DFT results

| Formula | Space group | Method | Remark | Sn2GeSiO8–Zr2GeSiO8 mixing energy (Imm2 endmembers as reference) [meV/atom] |
|---|---|---|---|---|
| ZrSnGeSiO8 | Imm2 | PBEsol | doubtful: the cell and its end members may not have kept one structure | 9.354 |